Computed values

TASK predicts that near-interfacial O_i defect in an a-SiO2/a-InGaZnO4 stack (1.8 Å into the amorphous InGaZnO4 from interface 1, bonded to 1 In + 1 Si + 1 Zn at charge +2, bonded to 1 In + 1 Si + 1 Zn at charge -2) (remark: one site in one model; the defect moves or rebonds away from this site; not converged with the cell's size; its depth differs with its charge; the same calculation in HSE06 missed its lab check) has a +2/+1 CTL referenced to the VBM of amorphous InGaZnO4 of 0.38 eV.

HISS gives the La-decorated O vacancy (2 adjacent Hf replaced with 2 La) in the vicinity of the a-HfO2-on-a-InGaZnO4 interface (5.7 angstroms inside the HfO2 (amorphous) from interface 1) (remark: one site in one model; a metastable level in HSE06; involves a charge at which the stack's own anions bond to each other; the same calculation in HSE06 missed its lab check) a +2/+1 CTL referenced to the VBM of amorphous InGaZnO4 of 2.94 eV.